When La9Co2NiBi3 (P-3m1) is calculated with N12 (remark: doubtful: it includes the strain energy of another functional's geometry), the energy of mixing from La3CoBi and La3NiBi in the Pm-3m structure is -0.983 meV/atom.